Task: estimate the harmonic transition-state theory on RPBE//rev-vdW-DF2 result for the dissociation of adsorbed MoO2Br2 into adsorbed MoO2Br and Br on O-precovered Mo(110) (10.7 O atoms per nm²) (in-plane cell area 1.12 nm²) (remark: the layer rearranges into a higher form than its reference, and a lower one may exist; the layer has a lower arrangement that the search missed; the barrier may be too high, as the path starts above the reactants' lowest state).
Answer: log10 of the reverse reaction rate per site in s⁻¹ at unit coverages and 300 °C 1.4

Q: What does LAK on r2SCAN geometries give for an H atom (of a hydroxyl; nearest O at 0.969 and 2.21 Å; its O has Zn at 2.02 Å (which has 4 O), In at 2.15 Å (6 O), In at 2.46 Å (6 O)) at interstitial H (charge +1; as a hydroxyl; nearest metals Zn at 2.4 Å, In at 2.6 Å, In at 2.7 Å, In at 2.8 Å and In at 2.8 Å) in a-InGaZnO4 obtained at a quenching rate of 3 K ps⁻¹ (remark: such values missed their lab check, which had only other elements; a learned potential made the glass)?
A: The NQCC C_Q for ²H is 0.289 MHz and the EFG tensor asymmetry is 0.04.